Computed values

According to r2SCAN and r2SCAN+rVV10, V2Pd3S8 (space group No. 164) has a static dielectric constant of 9.
According to r2SCAN and r2SCAN+rVV10, Al2Mg2Se3S2 (space group No. 164) has a highest polar longitudinal frequency of 578 cm-1.
At the r2SCAN level, Ga2Zr (space group No. 65) shows a highest phonon frequency of 261 cm-1, a mean phonon frequency of 158 cm-1, a Debye temperature of the mean phonon frequency of 303 K, a widest phonon gap of 0 cm-1, a zero point energy of 29.3 meV/atom and an isochoric specific heat at 298 K of 0.308 J/(g K).
At the r2SCAN+SOC level, electrons as charge carriers in Zn2CuSr2P3 (space group No. 194) (remark: The undoped crystal's own electrons and holes change the coefficient by 10 μV/K or more up to 10¹⁹ per cm³ at 600 K and up to 10²⁰ at 900 K, and the second set's often at heavier doping and lower temperature too. Those values, of which some even have their sign reversed, hang on the gap, and on giving electrons and holes the same relaxation time. r2SCAN usually makes a gap too narrow. HSE06 gives these bands a gap of 0.81 eV) shows a Seebeck coefficient at 600 K (doping 1e+18 per cm³) of -49 μV/K, a Seebeck coefficient at 600 K (doping 1e+19 per cm³) of -370 μV/K, a Seebeck coefficient at 600 K (doping 1e+20 per cm³) of -261 μV/K and a Seebeck coefficient at 600 K (doping 1e+21 per cm³) of -113 μV/K.
At the r2SCAN level, Sc2SrS4 (space group No. 62) shows a mean linear thermal expansion (1000 K) of 12.2 ppm/K and a mean linear thermal expansion (1300 K) of 12.3 ppm/K.
At the r2SCAN+rVV10 level, ScYSe3 (space group No. 146) (300 K) shows a lattice thermal conductivity (a) of 3.5 W/(m K), a lattice thermal conductivity (b) of 3.5 W/(m K) and a lattice thermal conductivity (c) of 2.8 W/(m K).
According to HSE06+SOC, holes in CaGe4O9 (space group C2) (remark: The holes are so heavy that they may hop rather than move in bands, which the calculation assumes) has a Seebeck coefficient at 600 K (doping 1e+18 per cm³) of 847 μV/K, a Seebeck coefficient at 600 K (doping 1e+19 per cm³) of 649 μV/K, a Seebeck coefficient at 600 K (doping 1e+20 per cm³) of 450 μV/K and a Seebeck coefficient at 600 K (doping 1e+21 per cm³) of 251 μV/K.
At the r2SCAN+U level, Mg3Ni3MnO8 (space group R-3m) shows a mean phonon frequency (Mg) of 337 cm-1, a mean phonon frequency (Ni) of 227 cm-1, a mean phonon frequency (Mn) of 361 cm-1 and a mean phonon frequency (O) of 458 cm-1.
According to HSE06, ScMgAgF6 (space group No. 163) has an electronic permittivity of 2.16, a refractive index of 1.47, a birefringence of 0.025, a reflectance below the gap of 0.036 and an electronic polarisability of 8.42 Å³ per formula unit.
At the r2SCAN level, Pt5Ca (space group No. 191) shows a resistivity at 300 K (a) of 21 μΩ cm and a resistivity at 300 K (c) of 13 μΩ cm.
According to r2SCAN+rVV10, Sr2Se3 (space group No. 15) (remark: without LO-TO splitting) has a highest zone-center phonon frequency of 217 cm-1.
According to HSE06+SOC, electrons as charge carriers in ordered Sn0.8Ge0.2Se (space group No. 79) has a Seebeck coefficient at 900 K (doping 1e+18 per cm³) of -20 μV/K, a Seebeck coefficient at 900 K (doping 1e+19 per cm³) of -152 μV/K, a Seebeck coefficient at 900 K (doping 1e+20 per cm³) of -197 μV/K and a Seebeck coefficient at 900 K (doping 1e+21 per cm³) of -82 μV/K.
According to r2SCAN+SOC, holes in HgInAsSe (space group R3m) (remark: The undoped crystal's own electrons and holes change the coefficient by 10 μV/K or more up to 10¹⁹ per cm³ at 300 K, up to 10¹⁹ at 600 K and up to 10²⁰ at 900 K, and the second set's often at heavier doping and lower temperature too. Those values, of which some even have their sign reversed, hang on the gap, and on giving electrons and holes the same relaxation time. r2SCAN can close a real gap) has a Seebeck coefficient at 600 K (doping 1e+18 per cm³) of -50 μV/K, a Seebeck coefficient at 600 K (doping 1e+19 per cm³) of 75 μV/K, a Seebeck coefficient at 600 K (doping 1e+20 per cm³) of 178 μV/K and a Seebeck coefficient at 600 K (doping 1e+21 per cm³) of 79 μV/K.
According to r2SCAN+U and PBEsol+U, CoZnSr3O6 (space group No. 15) has a strongest infrared line of 258 cm-1, a strongest infrared line's intensity of 1218 km/mol, a total infrared intensity of 6893 km/mol and a highest polar longitudinal frequency of 609 cm-1.
According to r2SCAN, Nb4SrO6 (space group No. 123) (remark: without LO-TO splitting) has a highest zone-center phonon frequency of 721 cm-1.
At the r2SCAN+U level, VGaIn2O6 (space group No. 146) (600 K) shows a cubic forces at classical thermal displacements percent of harmonic of 22, a four phonon percent of heat carrying phonons scattering of 8 and a tunnelling percent of conductivity of 20.